Simulation summary

We ran rev-vdW-DF2 on CH2C(CH2)NCCH2 adsorbed on θ-CuAl2(001) with Al termination (remark: the surface itself rearranges) and found that its shortest adsorbate-to-substrate C–Al bond distance is 2.00 angstrom, its shortest adsorbate-to-substrate N–Al bond distance is 1.92 angstrom, its longest C–C bond in the adsorbed species is 1.46 angstrom and its longest C-N bond length in the adsorbate is 1.45 angstrom.

When CH3CHCH adsorbed on the Al-terminated RuAl(100) surface is calculated with rev-vdW-DF2, the shortest adsorbate-to-substrate C–Al bond distance is 1.99 angstrom, the longest C-H bond length in the adsorbate is 1.11 angstrom and the longest C–C bond in the adsorbed species is 1.50 angstrom.

When acac adsorbed on Al/Ni-terminated NiAl(110) precovered with 12.8 Al per nm² (0.94 nm² cell, acac: acetylacetonate) is calculated with rev-vdW-DF2 (remark: the surface itself rearranges), the shortest adsorbate-to-substrate C–Al bond distance is 2.02 angstrom, the shortest adsorbate-to-substrate O–Al bond distance is 1.86 angstrom, the longest C–C bond in the adsorbed species is 1.51 angstrom and the longest C-O bond length in the adsorbate is 1.63 angstrom.

When CH3NC(CH3)NCH2 adsorbed on the N-precovered (12.1 nm⁻²), Al/Sc-terminated Al3Sc(111) surface (cell cross-section 1.16 nm^2) is calculated with rev-vdW-DF2 (remark: the surface itself rearranges; the layer has a lower arrangement that the search missed; may include a further rebuilding of the surface), the shortest adsorbate-to-substrate C–Al bond distance is 2.00 angstrom, the shortest adsorbate-to-substrate N–Al bond distance is 1.96 angstrom, the shortest adsorbate-to-substrate N–Sc bond distance is 2.26 angstrom, the longest C-N bond length in the adsorbate is 1.51 angstrom and the adsorbate C–C bond length is 1.50 angstrom.